| formula | symmetry | system | functional | remark | Ea for diffusion at constant cv [eV] |
|---|---|---|---|---|---|
| cubic nickel disilicide | Fm-3m, #225 | Ag diffusing by the vacancy mechanism, starting from Ag on Ni's site and a vacancy of Ni, whose lowest pair has Ag moved to Si's site | optB86b-vdW on r2SCAN geometries | the same calculation in r2SCAN missed its lab check; an upper bound | 2.32 |
| orthorhombic iridium monosilicide | Pnma, #62 | W diffusing by the vacancy mechanism, on Ir's site, paired with a vacancy of Ir, axes b < a < c | optB86b-vdW on r2SCAN geometries | the same calculation in r2SCAN missed its lab check; a lower path may be missing | 3.02 |
| hexagonal titanium silicon carbide | P6_3/mmc, #194 | Bi diffusing by the vacancy mechanism, on Si's site, paired with a vacancy of Si | RPBE on r2SCAN geometries | the same calculation in r2SCAN missed its lab check | 0.62 |
| cubic IrAl | Pm-3m, #221 | Fe diffusing by the vacancy mechanism, on Ir's site, paired with a vacancy of Ir | PBEsol on r2SCAN geometries | the same calculation in r2SCAN missed its lab check; may not be converged with the cell's size; an upper bound | 4.76 |